First-principles data

With LAK on r2SCAN geometries, we obtain for an In atom (bonded to 7 O; 2.60 Å from the defect) at interstitial H (charge -1; as a hydroxyl; nearest metals Zn at 2.2 Å, In at 2.4 Å, In at 2.6 Å, In at 2.8 Å and Ga at 3.3 Å) in a-In–Ga–Zn–O with cation ratio In:Ga:Zn = 2:3:1 (remark: such values missed their lab check, which had only other elements; a learned potential made the glass; metals trap two of the electrons, and in HSE06 such forms are almost never as stable as charge +1) a ¹¹⁵In NQCC (C_Q) of 191 MHz.
Calculations on the gas-phase silylation Mo(CH2CHCH2)Cp(CO)2 + Si2Cl6 → Mo(SiCl3)Cp(CO)2 + SiCl3CH2CHCH2 with r2SCAN-D4//ωB97X-D3(BJ) (remark: not checked against measurements) yield a 298 K activation enthalpy for the singlet channel measured from the separated-reactant asymptote of 188.0 kJ/mol.